Relaxed structures from a DFT study of Sn on C's site at the 90° Shockley partial in C (Fd-3m)

They can include metastable forms and reference structures, such as a clean host or a free molecule. Learned potentials proposed many of the starting structures, and made any amorphous part.

The defect in the dipole's cell (C575Sn, charge +1, net moment 1 μB), relaxed in r2SCAN:
576
Lattice="12.3639 -12.4029 0.0097 13.8274 12.4029 -0.0127 0 0 10.0687" pbc="T T T"
C 12.926 -10.568 0.017
C 14.336 -10.039 0.017
C 9.921 -8.504 0.008
C 14.276 -8.498 0.012
C 11.368 -7.985 0.009
C 15.697 -7.971 0.008
C 15.678 -6.451 0.007
C 11.341 -6.434 0.008
C 12.796 -5.927 0.009
C 12.811 -4.384 0.01
C 17.119 -4.45 0.003
C 18.557 -3.988 0.008
C 14.271 -3.885 0.009
C 9.897 -3.836 0.006
C 22.81 -2.404 0.001
C 9.957 -2.285 0.009
C 14.331 -2.344 0.012
C 15.788 -1.858 0.01
C 2.359 -1.813 0.016
C 11.472 -1.79 0.01
C 15.906 -0.302 0.012
C 2.197 -0.247 0.034
C 11.624 -0.245 0.021
C 17.377 0.148 0.026
C 22.6 0.221 -0.002
C 0.711 0.266 0.019
C 4.981 0.316 0.047
C 13.107 0.257 0.012
C 17.673 1.723 0.008
C 13.253 1.803 0.01
C 22.375 1.804 0
C 4.834 1.889 0.007
C 8.998 1.928 0.018
C 14.744 2.31 0.009
C 23.817 2.345 -0.002
C 10.431 2.376 0.007
C 10.487 3.9 0.003
C 14.819 3.857 0.005
C 11.934 4.394 0.003
C 16.306 4.363 0.004
C 11.955 5.927 0.001
C 16.321 5.922 0.001
C 9.075 6.439 0.003
C 13.401 6.44 0
C 17.789 6.45 -0.002
C 9.065 7.954 0.002
C 13.381 7.983 -0.002
C 17.767 8.014 -0.004
C 10.491 8.472 -0.005
C 14.82 8.506 -0.002
C 14.755 10.053 -0.001
C 11.845 10.552 -0.008
C 8.775 0.447 0.175
C 7.274 0.457 0.843
C 6.947 1.942 1.139
C 7.663 -3.807 1.233
C 7.673 -2.229 1.204
C 22.017 -0.392 1.248
C 8.328 2.473 1.248
C 5.481 4.451 1.23
C 10.755 -10.576 1.27
C 12.179 -10.047 1.273
C 12.11 -8.501 1.27
C 16.424 -8.476 1.261
C 9.174 -7.979 1.267
C 13.544 -7.985 1.27
C 9.145 -6.423 1.263
C 13.52 -6.446 1.269
C 17.836 -6.45 1.253
C 19.282 -5.965 1.261
C 6.183 -5.927 1.265
C 10.609 -5.911 1.268
C 14.961 -5.939 1.267
C 19.274 -4.467 1.267
C 10.62 -4.358 1.268
C 14.973 -4.412 1.269
C 6.17 -4.34 1.257
C 12.098 -3.859 1.27
C 16.416 -3.929 1.267
C 20.69 -3.93 1.27
C 16.455 -2.409 1.27
C 20.669 -2.385 1.277
C 3.129 -2.32 1.274
C 12.162 -2.315 1.274
C 17.894 -1.957 1.271
C 22.094 -1.902 1.261
C 4.589 -1.76 1.282
C 13.645 -1.815 1.273
C 9.262 -1.738 1.251
C 17.913 -0.459 1.263
C 13.772 -0.267 1.276
C 4.437 -0.2 1.344
C 9.514 -0.189 1.314
Sn 19.983 0.062 1.295
C 15.248 0.231 1.273
C 2.893 0.292 1.305
C 10.97 0.282 1.287
C 24.749 0.255 1.257
C 11.102 1.831 1.271
C 15.437 1.778 1.268
C 2.713 1.853 1.269
C 20.071 2.004 1.258
C 12.566 2.328 1.269
C 16.979 2.272 1.266
C 4.101 2.4 1.26
C 21.591 2.354 1.256
C 17.036 3.836 1.262
C 12.638 3.87 1.263
C 21.548 3.896 1.256
C 8.347 3.957 1.255
C 9.785 4.425 1.258
C 14.105 4.378 1.262
C 18.533 4.35 1.261
C 9.797 5.938 1.258
C 14.127 5.924 1.259
C 18.535 5.932 1.257
C 11.235 6.442 1.257
C 15.587 6.441 1.258
C 11.219 7.97 1.255
C 15.565 7.995 1.257
C 12.645 8.495 1.254
C 17.02 8.53 1.256
C 12.586 10.039 1.252
C 14.001 10.569 1.254
C 13.859 12.141 1.256
C 7.37 -0.158 2.317
C 6.206 2.466 2.435
C 12.929 -10.567 2.533
C 14.339 -10.036 2.535
C 9.922 -8.506 2.527
C 14.277 -8.497 2.529
C 11.369 -7.986 2.529
C 15.699 -7.975 2.525
C 15.681 -6.453 2.525
C 6.925 -6.445 2.527
C 11.342 -6.435 2.527
C 17.117 -5.953 2.519
C 8.398 -5.908 2.52
C 12.797 -5.927 2.528
C 12.812 -4.384 2.529
C 17.122 -4.448 2.526
C 8.397 -4.33 2.512
C 18.562 -3.984 2.528
C 14.273 -3.884 2.529
C 5.433 -3.814 2.522
C 9.891 -3.83 2.527
C 18.56 -2.506 2.55
C 22.815 -2.406 2.52
C 9.941 -2.275 2.534
C 14.335 -2.343 2.531
C 5.39 -2.218 2.514
C 15.793 -1.857 2.531
C 2.352 -1.816 2.528
C 11.465 -1.786 2.538
C 7.02 -1.696 2.451
C 15.916 -0.302 2.529
C 24.084 -0.278 2.517
C 2.192 -0.246 2.539
C 17.395 0.147 2.513
C 22.597 0.219 2.497
C 0.716 0.266 2.525
C 13.104 0.258 2.544
C 17.679 1.721 2.524
C 13.254 1.804 2.53
C 22.373 1.801 2.51
C 4.809 1.939 2.526
C 8.967 1.877 2.517
C 14.747 2.31 2.526
C 23.818 2.344 2.514
C 10.417 2.353 2.525
C 10.479 3.89 2.518
C 14.821 3.858 2.521
C 6.202 3.961 2.471
C 7.633 4.45 2.505
C 11.931 4.388 2.519
C 16.309 4.364 2.519
C 20.774 4.382 2.523
C 7.637 5.949 2.513
C 11.953 5.922 2.515
C 16.324 5.926 2.516
C 9.075 6.444 2.511
C 13.4 6.437 2.516
C 17.797 6.455 2.516
C 9.067 7.96 2.517
C 13.381 7.98 2.513
C 17.778 8.03 2.512
C 10.494 8.472 2.513
C 14.818 8.504 2.513
C 14.753 10.051 2.512
C 11.85 10.551 2.509
C 11.614 -0.243 2.555
C 8.822 0.318 2.555
C 19.303 2.279 2.551
C 19.271 3.847 2.551
C 19.932 -1.964 2.683
C 5.03 0.444 2.698
C 19.57 -0.537 3.207
C 6.52 0.452 3.377
C 18.108 -0.478 3.683
C 6.85 1.93 3.67
C 10.757 -10.581 3.788
C 12.181 -10.049 3.791
C 12.111 -8.503 3.789
C 16.423 -8.47 3.788
C 9.168 -7.996 3.787
C 13.545 -7.984 3.788
C 9.141 -6.432 3.782
C 13.522 -6.445 3.787
C 17.841 -6.449 3.773
C 19.283 -5.961 3.783
C 6.181 -5.927 3.784
C 10.608 -5.916 3.785
C 14.963 -5.937 3.785
C 19.288 -4.462 3.791
C 10.619 -4.361 3.785
C 14.978 -4.408 3.787
C 6.169 -4.343 3.778
C 20.727 -3.978 3.803
C 12.1 -3.861 3.787
C 16.421 -3.922 3.787
C 7.658 -3.808 3.769
C 20.724 -2.484 3.838
C 16.464 -2.401 3.794
C 3.119 -2.329 3.78
C 12.168 -2.316 3.791
C 7.665 -2.226 3.753
C 17.887 -1.964 3.789
C 22.097 -1.902 3.773
C 4.557 -1.761 3.778
C 13.654 -1.813 3.791
C 9.222 -1.738 3.812
C 13.792 -0.267 3.796
C 21.977 -0.324 3.752
C 4.288 -0.193 3.841
C 15.277 0.235 3.789
C 2.843 0.286 3.808
C 10.922 0.288 3.824
C 24.766 0.251 3.771
C 20.153 1.74 3.844
C 11.093 1.831 3.791
C 15.446 1.782 3.783
C 2.71 1.857 3.787
C 12.566 2.326 3.786
C 16.977 2.277 3.775
C 21.607 2.307 3.79
C 4.101 2.415 3.787
C 8.292 2.392 3.758
C 17.034 3.84 3.777
C 8.33 3.92 3.763
C 12.638 3.869 3.78
C 21.537 3.866 3.779
C 5.484 4.448 3.751
C 9.776 4.406 3.771
C 14.106 4.376 3.779
C 18.528 4.367 3.786
C 9.794 5.925 3.77
C 14.127 5.922 3.775
C 18.532 5.939 3.779
C 11.236 6.431 3.771
C 15.586 6.438 3.775
C 11.224 7.956 3.768
C 15.564 7.992 3.772
C 12.649 8.49 3.769
C 17.015 8.525 3.771
C 12.594 10.033 3.767
C 14.008 10.567 3.77
C 13.874 12.139 3.771
C 9.368 -0.194 3.861
C 20.524 0.171 4.019
C 6.428 -0.178 4.831
C 9.918 -8.517 5.046
C 14.279 -8.495 5.047
C 11.367 -7.989 5.047
C 15.701 -7.966 5.044
C 6.922 -6.453 5.043
C 11.34 -6.437 5.045
C 15.686 -6.442 5.043
C 8.396 -5.919 5.036
C 12.797 -5.926 5.045
C 17.126 -5.939 5.036
C 12.814 -4.381 5.046
C 17.14 -4.422 5.042
C 8.4 -4.343 5.027
C 14.278 -3.878 5.046
C 5.4 -3.843 5.036
C 9.895 -3.839 5.041
C 22.837 -2.429 5.025
C 5.341 -2.289 5.028
C 9.957 -2.286 5.045
C 14.344 -2.335 5.049
C 11.473 -1.79 5.047
C 15.812 -1.843 5.046
C 6.795 -1.722 4.963
C 15.982 -0.297 5.027
C 24.102 -0.289 5.023
C 17.515 0.18 5.001
C 22.656 0.188 4.996
C 17.697 1.732 5.013
C 13.259 1.803 5.046
C 22.385 1.766 5.04
C 4.834 1.889 5.041
C 19.265 2.241 5.042
C 14.753 2.308 5.043
C 23.821 2.334 5.04
C 6.208 2.446 4.967
C 10.432 2.376 5.04
C 19.27 3.827 5.036
C 6.198 3.95 4.999
C 10.488 3.899 5.035
C 14.822 3.855 5.039
C 7.632 4.437 5.02
C 11.935 4.393 5.036
C 16.307 4.359 5.037
C 20.762 4.361 5.033
C 7.638 5.937 5.026
C 11.957 5.924 5.033
C 16.321 5.921 5.035
C 9.084 6.42 5.032
C 13.402 6.438 5.033
C 17.789 6.451 5.034
C 9.083 7.919 5.037
C 13.384 7.98 5.031
C 17.766 8.014 5.031
C 10.506 8.452 5.023
C 14.821 8.505 5.031
C 14.757 10.051 5.032
C 11.863 10.539 5.022
C 12.931 -10.568 5.053
C 14.34 -10.037 5.053
C 18.589 -3.942 5.05
C 18.625 -2.417 5.062
C 20.083 -1.961 5.12
C 2.36 -1.814 5.05
C 2.2 -0.247 5.071
C 11.628 -0.245 5.059
C 0.718 0.265 5.056
C 4.981 0.316 5.081
C 13.118 0.258 5.051
C 8.998 1.927 5.052
C 8.775 0.446 5.209
C 20.432 -0.467 5.396
C 7.273 0.457 5.877
C 21.926 -0.461 6.146
C 7.672 -2.23 6.238
C 6.947 1.941 6.173
C 10.761 -10.584 6.304
C 12.183 -10.05 6.308
C 12.112 -8.503 6.304
C 16.425 -8.475 6.295
C 9.154 -8.019 6.301
C 13.546 -7.983 6.304
C 9.131 -6.443 6.297
C 13.524 -6.442 6.303
C 17.84 -6.448 6.287
C 19.282 -5.968 6.295
C 6.181 -5.929 6.299
C 10.603 -5.922 6.302
C 14.969 -5.93 6.301
C 19.29 -4.47 6.301
C 10.616 -4.363 6.302
C 14.987 -4.396 6.302
C 6.169 -4.341 6.291
C 20.731 -4.007 6.313
C 12.099 -3.861 6.304
C 16.439 -3.901 6.3
C 7.661 -3.808 6.267
C 20.743 -2.532 6.319
C 16.496 -2.364 6.302
C 3.128 -2.32 6.309
C 12.165 -2.314 6.307
C 22.132 -1.962 6.283
C 17.951 -1.886 6.305
C 4.588 -1.76 6.317
C 13.654 -1.811 6.306
C 9.261 -1.738 6.285
C 13.802 -0.267 6.308
C 18.104 -0.336 6.296
C 9.515 -0.189 6.348
C 15.313 0.236 6.303
C 24.752 0.246 6.289
C 2.894 0.292 6.341
C 10.972 0.282 6.321
C 19.91 1.709 6.323
C 11.103 1.831 6.305
C 15.459 1.779 6.301
C 2.715 1.853 6.304
C 21.553 2.222 6.292
C 12.569 2.328 6.303
C 16.988 2.268 6.3
C 4.102 2.4 6.294
C 8.328 2.471 6.282
C 17.038 3.833 6.297
C 21.501 3.827 6.288
C 12.639 3.87 6.297
C 8.348 3.954 6.289
C 9.788 4.418 6.292
C 14.106 4.377 6.296
C 18.532 4.351 6.296
C 5.481 4.451 6.264
C 9.804 5.924 6.292
C 14.127 5.923 6.293
C 18.533 5.934 6.291
C 11.239 6.435 6.292
C 15.587 6.44 6.293
C 11.228 7.961 6.29
C 15.565 7.994 6.291
C 12.651 8.49 6.289
C 17.019 8.531 6.291
C 12.593 10.031 6.286
C 14.004 10.566 6.29
C 13.861 12.137 6.293
C 4.437 -0.2 6.379
C 19.55 0.157 6.376
C 7.37 -0.158 7.351
C 17.123 -5.945 7.549
C 8.396 -4.333 7.544
C 5.389 -2.217 7.548
C 7.019 -1.696 7.485
C 24.053 -0.291 7.527
C 22.547 0.197 7.506
C 22.364 1.769 7.53
C 23.813 2.329 7.54
C 6.206 2.465 7.468
C 6.202 3.959 7.504
C 7.633 4.445 7.539
C 20.763 4.364 7.547
C 7.639 5.941 7.546
C 17.796 6.459 7.547
C 13.381 7.98 7.55
C 17.777 8.032 7.545
C 14.818 8.504 7.55
C 14.752 10.05 7.549
C 11.853 10.545 7.543
C 12.929 -10.568 7.567
C 14.339 -10.036 7.569
C 9.914 -8.519 7.557
C 14.278 -8.496 7.563
C 11.365 -7.991 7.56
C 15.701 -7.973 7.558
C 6.922 -6.452 7.554
C 11.34 -6.439 7.559
C 15.685 -6.447 7.557
C 8.394 -5.915 7.551
C 12.797 -5.927 7.56
C 12.814 -4.382 7.56
C 17.132 -4.432 7.555
C 18.577 -3.959 7.555
C 14.277 -3.879 7.559
C 5.432 -3.812 7.555
C 9.89 -3.832 7.56
C 18.596 -2.452 7.557
C 22.829 -2.412 7.557
C 9.94 -2.276 7.566
C 14.343 -2.336 7.56
C 20.046 -1.988 7.555
C 2.351 -1.816 7.564
C 11.465 -1.786 7.569
C 15.809 -1.844 7.56
C 20.054 -0.508 7.556
C 15.975 -0.296 7.579
C 2.19 -0.247 7.575
C 11.618 -0.243 7.584
C 17.493 0.181 7.596
C 0.713 0.265 7.561
C 8.822 0.318 7.588
C 13.114 0.259 7.571
C 17.688 1.736 7.591
C 13.258 1.804 7.562
C 4.809 1.938 7.56
C 8.967 1.877 7.551
C 14.753 2.309 7.559
C 19.261 2.259 7.575
C 10.418 2.352 7.559
C 19.268 3.835 7.561
C 10.48 3.888 7.554
C 14.822 3.857 7.555
C 11.932 4.387 7.555
C 16.308 4.362 7.554
C 11.954 5.922 7.553
C 16.323 5.926 7.55
C 9.085 6.42 7.552
C 13.4 6.437 7.552
C 9.083 7.917 7.554
C 10.501 8.46 7.552
C 5.03 0.443 7.733
C 6.521 0.452 8.411
C 20.519 0.211 8.687
C 6.85 1.93 8.705
C 10.748 -10.582 8.817
C 12.176 -10.051 8.822
C 12.109 -8.504 8.82
C 16.422 -8.471 8.821
C 9.168 -7.995 8.814
C 13.543 -7.986 8.82
C 17.839 -6.452 8.804
C 9.141 -6.432 8.811
C 13.52 -6.446 8.819
C 19.281 -5.965 8.81
C 6.18 -5.926 8.812
C 10.608 -5.916 8.816
C 14.961 -5.939 8.817
C 19.282 -4.469 8.814
C 10.619 -4.361 8.817
C 14.975 -4.411 8.817
C 6.169 -4.343 8.809
C 20.723 -3.986 8.812
C 12.1 -3.861 8.819
C 16.416 -3.926 8.815
C 7.658 -3.808 8.802
C 20.712 -2.498 8.794
C 16.453 -2.406 8.814
C 3.118 -2.329 8.815
C 12.168 -2.316 8.821
C 7.665 -2.226 8.785
C 17.872 -1.975 8.824
C 22.083 -1.897 8.815
C 4.556 -1.761 8.813
C 13.652 -1.813 8.819
C 9.223 -1.738 8.844
C 13.789 -0.266 8.821
C 21.954 -0.324 8.811
C 15.27 0.235 8.82
C 2.842 0.286 8.842
C 24.735 0.252 8.801
C 11.093 1.831 8.824
C 15.442 1.782 8.821
C 20.146 1.764 8.781
C 2.709 1.856 8.821
C 12.566 2.326 8.819
C 16.971 2.28 8.827
C 21.603 2.317 8.796
C 4.101 2.414 8.82
C 8.292 2.391 8.793
C 17.032 3.843 8.816
C 8.33 3.919 8.799
C 12.638 3.87 8.815
C 21.537 3.871 8.801
C 5.483 4.446 8.783
C 9.777 4.405 8.811
C 14.106 4.376 8.814
C 18.525 4.374 8.805
C 9.794 5.924 8.812
C 14.126 5.923 8.811
C 18.53 5.942 8.803
C 11.234 6.433 8.811
C 15.586 6.439 8.81
C 11.221 7.961 8.809
C 15.564 7.992 8.807
C 12.646 8.493 8.808
C 17.015 8.525 8.805
C 12.588 10.037 8.806
C 14.003 10.569 8.807
C 13.86 12.138 8.804
C 18.074 -0.48 8.925
C 4.287 -0.193 8.875
C 9.368 -0.194 8.893
C 10.921 0.288 8.855
C 19.531 -0.55 9.417
C 6.428 -0.178 9.865
C 19.92 -1.966 9.952
C 6.796 -1.722 9.997
C 6.208 2.447 10.001
C 19.268 3.855 10.041
C 6.198 3.951 10.033
C 6.926 -6.443 10.071
C 17.115 -5.954 10.067
C 8.401 -5.91 10.068
C 8.402 -4.339 10.06
C 5.401 -3.843 10.07
C 18.55 -2.512 10.066
C 5.341 -2.29 10.062
C 24.078 -0.277 10.062
C 19.302 2.292 10.052
C 7.631 4.44 10.054
C 20.773 4.386 10.058
C 7.635 5.942 10.06
